Calculated properties

Compound & Space group & Case & Method & Remark & Result \\
\hline
corundum-type Ga2O3 & - & Se on the O site & DD-RSH-CAM & a further charge may be stable & q_max (stable charge states) 6 e; minimum stable charge q_min 0.00 e \\
zinc-blende CdTe & F-43m & Bi on Cd's site & HSE06 & a further charge may be stable & q_max (stable charge states) 1 e; minimum stable charge q_min 0.00 e \\
α-As2Te3 & C2/m & Pd interstitial & r²SCAN+rVV10 with HSE06 band edges & a lower state may be missing; a further charge may be stable; a charge may not be stable; this method missed its lab check & q_max (stable charge states) 2 e; minimum stable charge q_min 0.00 e \\
zinc blende AlP & - & Nb on the Al site & HSE06 & - & q_max (stable charge states) 2 e; minimum stable charge q_min 0.00 e \\
tetragonal GeO2 & - & Cd on the Ge site & r²SCAN with HSE06 band edges & a further charge may be stable & q_max (stable charge states) 0.00 e; minimum stable charge q_min -2 e \\
AlGaSb2 & P-4m2 & Ba on the Ga site, ordered phase of the alloy & r²SCAN+rVV10 with HSE06 band edges & a further charge may be stable; this method missed its lab check & q_max (stable charge states) 0.00 e; minimum stable charge q_min -1 e \\
Mg3CdTe4 & P-43m & interstitial F, an ordered alloy & HSE06 & a lower state may be missing; this method missed its lab check & q_max (stable charge states) 1 e; minimum stable charge q_min -1 e \\
rhombohedral AlLaO3 & R-3c & Nb on the La site & r²SCAN with HSE06 band edges & a further charge may be stable & q_max (stable charge states) 2 e; minimum stable charge q_min -1 e \\
ZrHfO4 & P-1 & Pd on the Zr site, ordered phase of the alloy & r²SCAN with HSE06 band edges & a further charge may be stable & q_max (stable charge states) 0.00 e; minimum stable charge q_min -4 e \\
AlInP2 & P-4m2 & Li interstitial & HSE06 & a lower state may be missing; this method missed its lab check & q_max (stable charge states) 1 e; minimum stable charge q_min 0.00 e \\
Si2CN4 & Aea2 & W on Si's site & DD-RSH-CAM & - & q_max (stable charge states) 2 e \\
ferroelectric TaLiO3 & R3c & Cl interstitial & r²SCAN with HSE06 band edges & a lower state may be missing; the guest may have taken a host atom's site; a further charge may be stable & q_max (stable charge states) 5 e \\